Calculations on F_i in amorphous InGaZnO₄ generated with a cooling rate of 270 K/ps (site occupied as fluoride at defect charge -1, F bound 2.02 Å from Ga and 2.32 Å from In, electron chemical potential at the CBM, ½F₂ reference state) with DFT (r2SCAN) (remark: a learned potential made the glass; not checked against measurements; one site in one model) yield a formation energy (charge -1) of -3.14 eV. Calculations on a Zn atom (bonded to 5 O; 3.96 Å from the defect) at an O vacancy (charge +2; the missing O was bonded to 2 In and 2 Zn; nearest metals Zn at 2.3 Å, In at 2.6 Å, Zn at 2.8 Å, In at 2.8 Å and Ga at 3.1 Å) in amorphous InGaZnO_x (In/Ga/Zn molar ratio 5/1/3) with HSE06 on r2SCAN geometries (remark: such values missed their lab check; a learned potential made the glass; includes a lasting rearrangement of the glass) yield a quadrupole coupling C_Q of ⁶⁷Zn of -19.8 MHz. Calculations on the etch step (*O)3Si(CH3) + HF(g) + HF(g) → (*O)2SiF(CH3) + *OH + HF(g) (HF breaking the Si-O back bond, with a second HF as the proton's relay) on amorphous SiO2 with 4.1 Si-CH3 per nm² (at the Si that starts bonded to O at 1.62, O at 1.64, O at 1.67 and C at 1.85 Å, whose 1.62 Å bond breaks, 1.45 nm² cell) with transition-state theory on rev-vdW-DF2//r2SCAN+rVV10 (remark: r2SCAN+rVV10 missed its lab check on barriers; may include the release of crowding strain; one patch of a glass that a learned potential made; one site of one small amorphous model) yield a log10 of the rate constant of crossing the barrier in s⁻¹ (from the adsorbed state, 25 °C) of 0.2, a log10 of the rate constant of crossing the barrier in s⁻¹ (from the adsorbed state, 250 °C) of 4.7 and a log10 of the rate constant of crossing the barrier in s⁻¹ (from the adsorbed state, 600 °C) of 7.1. With LAK on r2SCAN geometries, we obtain for an O atom (bonded to 3 In and 1 Zn; 2.50 Å from the defect) at interstitial H (charge -1; as H on metal; nearest metals In at 1.8 Å, Zn at 2.0 Å, In at 2.8 Å, In at 2.9 Å and Ga at 2.9 Å) in amorphous InGaZnO_x (In/Ga/Zn molar ratio 2/1/1) (remark: such values missed their lab check; a learned potential made the glass; usually not the lowest form at this charge) a quadrupole coupling C_Q of ¹⁷O of -2.48 MHz. With HSE06 on r2SCAN+rVV10 geometries, we obtain for tetragonal (P42/nmc) Hf0.5Zr0.5O2 with Ba on 6.25% of the cation sites and compensating vacancies on 3.12% of the O sites (clamped to the polar phase's (001) plane at +2% biaxial strain, in its own lowest orientation, one quasi-random Hf15Zr15Ba2O62 cell) (remark: not checked against measurements; the tetragonal cell is distorted, and is tetragonal only on average) a theoretical band gap (counting any defect levels) of 5.6 eV. Calculations on La-substituted wurtzite GaN (8.33% cation-site substitution) ((0001) thin film, in-plane biaxial strain 0%, one Ga₄₄La₄N₄₈ quasirandom supercell, homogeneous ferroelectric switching along the path through the planar h-BN-like configuration) with DFT (r2SCAN) (remark: not checked against measurements) yield a switching barrier of 492.7 meV per formula unit, an energy of the reversed state relative to the start, with the dopants left in place of 1.2 meV per formula unit and a spontaneous polarization (half the charge switched along c) of 125.8 μC/cm². Calculations on the homogeneous gas reaction SiH₃N(CH₃)₂ + Cl → SiH₃N(CH₂)(CH₃) + HCl (abstraction by Cl) with PBE0-D3(BJ)//ωB97X-D3(BJ) yield a reaction enthalpy at 298 K of -54.0 kJ/mol. With scalar-relativistic r2SCAN, we obtain for the C–Pb pair (neutral atoms, isolated) (lowest-energy spin-unrestricted solution found) a net number of unpaired spins (1.1 Å apart) of 0.00, a net number of unpaired spins (1.2 Å apart) of 0.00, a net number of unpaired spins (1.3 Å apart) of 0.00, a net number of unpaired spins (1.4 Å apart) of 0.00, a net number of unpaired spins (1.5 Å apart) of 0.00 and a net number of unpaired spins (1.6 Å apart) of 0.00. With ωB97M-V/C-PCM//B3LYP-D4, we obtain for the cleavage of the Si–N bond in the silicon nitride model cluster Si(OH)₃-NH₂ by aqueous HF₂⁻ in the presence of NH₄⁺ (extra explicit H2O: 3, etchant: 1 mol/L, preassociated, mechanism: associative) (remark: this method missed its lab check; the change with temperature is unreliable; ωB97M-V's Si-N barriers are far below those from measured etch rates) a log10 of the Eyring rate per bond in s⁻¹ (80 °C, 1 mol/L of preassociated etchant) of 7.8. With ωB97X-D3(BJ), we obtain for gaseous ZrCpF3 (name: (cyclopentadienyl)trifluorozirconium) a shortest Zr-C distance (center to ligand) of 2.499 Å, a longest Zr-C distance (center to ligand) of 2.507 Å, a Zr-F distance (center to ligand) of 1.918 Å, a Cp-Zr-F angle of 113 degrees and a F-Zr-F angle of 106 degrees. Calculations on an In atom (with a share of the trapped electrons; neighbours O at 2.15, 2.19, 2.32, 2.44 and 2.61 Å; nearest metal In at 2.83 Å; 2.63 Å from the defect) at interstitial H (charge -1; as a hydroxyl; nearest metals Ga at 2.3 Å, In at 2.4 Å, In at 2.6 Å, Zn at 2.7 Å and In at 2.9 Å) in amorphous In-Ga-Zn oxide (In:Ga:Zn = 2:1:2) with r2SCAN ΔSCF (remark: not checked against measurements; a learned potential made the glass; metals trap two of the electrons, and in HSE06 such forms are almost never as stable as charge +1; without the cell's charged background, about 0.2 eV higher per unit of positive charge) yield a core-level In 3d binding-energy shift (relative to its element's mean in the defect-free film) of -0.20 eV. With transition-state theory on r2SCAN+rVV10 with RPBE's prefactor, we obtain for a single Ta atom adsorbed at an A-type, square-microfaceted step of Co(0001) (remark: this method missed its lab check on barriers) a rate per path of hopping along the step's foot (25 °C) of 6.8e+07 s⁻¹, a rate per path of hopping along the step's foot (100 °C) of 5.5e+08 s⁻¹, a rate per path of hopping along the step's foot (250 °C) of 5.9e+09 s⁻¹ and a rate per path of hopping along the step's foot (400 °C) of 2.2e+10 s⁻¹. Calculations on the reaction cyclo[CH2CH2CH2CH2CH]* → cyclo[CH2CH2CH2CHCH]* + H* on Al-terminated γ-TiAl(110) with harmonic transition-state theory on r2SCAN+rVV10//rev-vdW-DF2 (remark: the same calculation in rev-vdW-DF2 missed its lab check on barriers; the slab's lower magnetic state isn't used) yield a log10 of the forward rate constant in s⁻¹ (200 °C) of 5.3, a log10 of the forward rate constant in s⁻¹ (300 °C) of 6.6, a log10 of the forward rate constant in s⁻¹ (400 °C) of 7.5 and a log10 of the backward rate constant in s⁻¹ (300 °C, per site at unit coverages) of 3.2. With DFT (r2SCAN), we obtain for an In atom (with a share of the trapped electrons; neighbours O at 2.10, 2.18 and 2.40 Å; H at 2.11 Å; nearest metal In at 2.82 Å; 1.4 Å from the defect) at an O vacancy holding one H (charge -1; as H on metal; the missing O was bonded to 2 In and 1 Ga; nearest metals In at 1.4 Å, In at 1.9 Å, Ga at 2.2 Å, In at 3.4 Å and In at 3.4 Å) in amorphous InGaO_x (In/Ga = 2/1) (remark: not checked against measurements; a learned potential made the glass; metals trap two of the electrons, and in HSE06 such forms are almost never as stable as charge +1; without the cell's charged background, about 0.2 eV higher per unit of positive charge; with the core hole its sign may differ) an initial-state In 1s binding-energy shift (relative to its element's mean in the defect-free film) of 0.51 eV and an initial-state In 1s binding-energy shift (relative to the same atom without the defect) of 1.09 eV. Calculations on a vdW trilayer of MoSe₂ (AbA, bottom), WSe₂ (BaB, middle) and MoSe₂ (AbA, top) (atomic planes listed from the bottom, A/B/C for anions, layers strained to share one in-plane unit cell) with HSE06 on r2SCAN+rVV10 geometries (remark: not checked against measurements) yield a theoretical band gap of 1.6 eV. With r2SCAN+rVV10, we obtain for the reaction Si-O + H2O → Si-OH + H-O of one molecule with one Si-O bond in CaMgSi₂O₆ glass (lowest among the bonds of this kind examined) (remark: this method missed its lab check on reaction energies; a learned potential made the glass; the search is unsure in glasses with a metal) a reaction energy (from the free gas and the empty glass, negative if favourable) of -1.07 eV. Calculations on a Si dangling bond (backed by two Si and one O) with added H near the interface of HfO2/SiO2 on Si(001) (model 2) (in the silicon, 0.6 Å away from interface 1 with SiO₂, top (001) face) with DFT (r2SCAN) (remark: one site in one model; a lower structure may be missing; the same calculation in HSE06 missed its lab check) yield a binding energy (positive if bound) relative to a free H atom (charge 0 before and after) of 3.66 eV, a binding energy (positive if bound) relative to a free H atom (Fermi level at the VBM of Si) of 3.66 eV, a binding energy (positive if bound) relative to a free H atom (Fermi level at mid-gap of Si) of 3.66 eV and a binding energy (positive if bound) relative to a free H atom (Fermi level at the CBM of Si) of 3.66 eV. Calculations on the gas-phase dissociative ionization e⁻ + Ir(Me-amd)(CO) → Ir(Me-amd) + CO⁺ + 2 e⁻ (Me-amd: N,N'-dimethylacetamidinato) with ωB97M-V//ωB97X-D3(BJ) (remark: not checked against measurements) yield a thermochemical threshold energy at 0 K of 17.22 eV. Calculations on a substitutional As impurity (AsC) in C in #227 (charge 0, spin 1/2, about C3v symmetry, nucleus: As with 4 C at 1.77 to 1.79 Å, part of the defect and with the most spin) with PBEsol on HSE06 geometries (remark: the cell is far too small for this state; the isotropic part lacks core polarization; in a test radical the isotropic part was over 25% off the all-electron value) yield an isotropic ⁷⁵As hyperfine coupling a of 3.08 MHz and an axial ⁷⁵As hyperfine coupling b (A∥ = a + 2b) of 24.5 MHz. With a collision-limit estimate on ωB97M(2)//PBE0-D3(BJ), we obtain for the gas-phase reaction ZnCl(hfac) → ZnCl + hfac (hfac: hexafluoroacetylacetonato) (remark: not checked against measurements) a log10 of an upper bound on the high-pressure rate constant in s⁻¹ (200 °C) of -26.5, a log10 of an upper bound on the high-pressure rate constant in s⁻¹ (300 °C) of -18.4 and a log10 of an upper bound on the high-pressure rate constant in s⁻¹ (400 °C) of -12.8. Calculations on a Rh-on-Sn substitution (RhSn) in cassiterite (SnO₂) (optimal growth conditions for doping, Rh at -0.32 eV and Sn at -3.05 eV on a chemical-potential scale where the pure elements are 0) with r2SCAN with HSE06 band edges (remark: not checked against measurements) yield a formation energy with Fermi level at valence band top (charge +1) of -0.75 eV, a formation energy with Fermi level at valence band top (charge 0) of 0.68 eV, a formation energy with Fermi level at valence band top (charge -1) of 3.23 eV and a formation energy with Fermi level in mid gap of 0.68 eV. Calculations on H2O adsorbed on a full inhibitor layer of methanesulfonic acid (bound by MeSO3H → CH3SO3* + ½ H2; 5.4 per nm²) on clean copper (111) surface (1.48 nm² surface unit cell) with r2SCAN+rVV10 (remark: includes a rearrangement of the surface) yield a change in the cell's dipole moment on adsorption (positive if its positive end points outward) of 0.12 e Å, a change in work function on adsorption of -0.15 eV, a zero-point correction to the adsorption energy of 0.13 eV and a harmonic entropy of adsorption (250 °C, 1 bar) of -160 J/(mol K). Calculations on the gas-phase dissociation Ge(allyl)Cl3 → Ge(allyl)Cl2 + Cl with ωB97M-V//ωB97X-D3(BJ) (remark: not checked against measurements) yield a bond dissociation energy at 0 K of 3.96 eV. Calculations on oxygen vacancy in 1:3:2 amorphous In-Ga-Zn oxide (In:Ga:Zn cation ratio) (168-atom model no. 6) with HISS (remark: a learned potential made the glass; not checked against measurements) yield a long-range migration barrier from the deepest site (charge +2) of 1.86 eV. Calculations on a substitutional nitrogen impurity (N_O) in amorphous In-Ga-Zn-O of composition In:Ga:Zn = 3:1:2 (oxygen site, original nearest neighbors: Ga 1.80 Å, In 2.07 Å, In 2.24 Å) with HISS (remark: a learned potential made the glass; not checked against measurements, and a related check on crystals missed; one site in one model) yield a transition level below conduction band (+1/-1) of 0.66 eV and a transition level above valence band (+1/-1) of 2.46 eV. Calculations on antipolar orthorhombic (Pbca) HfO2 with Nb on 3.12% of the cation sites and N on 1.56% of the anion sites (stress-free, one quasi-random Hf31NbO63N cell) with HSE06 on r2SCAN+rVV10 geometries (remark: not checked against measurements) yield an energy relative to the polar Pca21 phase of -11.9 meV per formula unit. With scalar-relativistic CCSD(T), we obtain for the Li–W pair (neutral atoms, isolated) (lowest state found, E(AB) − E(A) − E(B)) (remark: not checked against measurements) an interaction energy (0.125 Å apart) of 9297.0 eV, an interaction energy (0.15 Å apart) of 6629.1 eV, an interaction energy (0.2 Å apart) of 3660.3 eV, an interaction energy (0.25 Å apart) of 2216.5 eV, an interaction energy (0.3 Å apart) of 1444.7 eV and an interaction energy (0.35 Å apart) of 988.0 eV. Calculations on bare Al(110) following hydrogen adsorption, 26.7 × 10¹⁴ cm⁻² H added (surface unit cell of 0.90 nm²) with r2SCAN+rVV10 (remark: a rebuilt layer, which a real surface needn't reach) yield a mean Bader charge before the modification (lifted surface Al bonded to 6 H of the added atoms) of -0.07 e, a mean Bader charge after the modification (lifted surface Al bonded to 6 H of the added atoms) of 2.36 e, a mean length of the intact back bonds to Al before the modification (lifted surface Al bonded to 6 H of the added atoms) of 2.820 Å and a mean length of the intact back bonds to Al after the modification (lifted surface Al bonded to 6 H of the added atoms) of 2.820 Å. With r2SCAN+rVV10 in VASP, we obtain for HF/W(110), clean surface (molecular adsorption, coverage 0.88 nm⁻²) (remark: this method missed its lab check; at best metastable, as a reacted form is lower in r2SCAN+rVV10) an adsorption energy (negative if bound) of -0.42 eV. Calculations on an In atom (bonded to 6 O; 3.60 Å from the defect) at interstitial H (charge -1; as a hydroxyl; nearest metals In at 2.6 Å, In at 2.8 Å, In at 2.8 Å, In at 2.9 Å and Ga at 3.0 Å) in amorphous InGaO_x (In/Ga = 3/1) with HSE06 on r2SCAN geometries (remark: such values missed their lab check, which had only other elements; a learned potential made the glass; the structure isn't a minimum in HSE06; it may ionize in a larger cell; metals trap two of the electrons, and in HSE06 such forms are almost never as stable as charge +1; includes a lasting rearrangement of the glass) yield a quadrupole coupling C_Q of ¹¹⁵In of -195 MHz. Calculations on a missing B atom (VB) in c-BN (charge -2, spin 1/2, about C3v symmetry, nucleus: N with 3 B at 1.47 to 1.48 Å, 2.77 Å from the atom with the most spin, mean of 3 alike) with hybrid DFT (HSE06) yield a net p spin on the atom (in its PAW sphere) of 0.036 electrons. With RPBE//rev-vdW-DF2, we obtain for the reaction CH3CH2CH2CH2* → CH3CH2CH2CH* + H* on Ru(0001) an activation barrier from the adsorbed reactant of 0.34 eV.